According to DFT-HSE06, Na2InRhSe4 [P2/m] has a mixing energy relative to NaRhSe$_{2}$ and NaInSe$_{2}$ in the R$\bar{3}$m structure of 20.15 meV/atom.